Hf5Ge2B8 [P-6m2] | DFT (PBEsol) | calculated density: 10.78 g/cm3 | decomposition energy ΔEd (compound minus competing phases): 57 meV atom⁻¹ | total density of states (TDOS) at EF: 0.13 per eV per atom
Ca5Al2Si2N8 [Pbcn] | DFT (r2SCAN) | calculated density: 3.21 g/cm3 | decomposition energy ΔEd (compound minus competing phases): -12 meV atom⁻¹ | E_coh: 5.26 eV atom⁻¹